DFT results

compound & symmetry & case & theory & remark & result & experiment \\
\hline
K2PdCl4 & P4/mmm, #123 & under biaxial strain of +1.5% in the (001) plane & PET-OMAD-S+D3(BJ) (machine-learned potential) & without LO-TO splitting & ω_max(Γ) 333 cm-1 & unstrained K2PdCl4 (P4/mmm): highest zone-centre phonon 336 cm⁻¹ (vibrational spectroscopy) \\
KBiTi2O6 & C2/m & - & MACE-MPA-0 (machine-learned potential) & - & V/N 16.8 Å^3/atom & - \\
LaYRu6Si4 & Pmmm, #47 & under biaxial strain of -1% in the (010) plane & PET-OMat-S (machine-learned potential) & - & V/N 16.4 Å^3/atom & - \\
MgZnO2 & P4/mmm, #123 & under biaxial strain of -1.5% in the (100) plane & revPBE+D3(BJ) & - & E_strained − E_unstrained 4.861 meV per atom; mean in-plane normal stress in the tension-positive convention -5.442 GPa & - \\
Ge4SSe7 & C2, #5 & under biaxial strain of +1% in the (010) plane & DFT-r2SCAN & - & longest S bond length in the first coordination shell 2.249 Å; strain perpendicular to the (010) plane -0.509 % & - \\
TiRuCoNi & F-43m, #216 & - & LDA (VWN) & - & magnetic moment per atom 0.65 μB/atom & - \\
hexagonal BaTiO3 & P63/mmc & -3% biaxial strain in the (0001) plane & DFT-PBE & doubtful & E_strained − E_unstrained 24.56 meV per atom & - \\
LaYH6O6 & P-6, #174 & under biaxial strain of -2.4% in the (0001) plane & DFT-r2SCAN & - & unit-cell edge length a 6.259 Å; lattice constant c 3.742 Å; crystal density 4.315 g/cm^3; ⟨dNN⟩ 1.175 Å; minimum first-shell coordination distance d_min of La 2.484 Å; longest La bond length in the first coordination shell 2.556 Å & - \\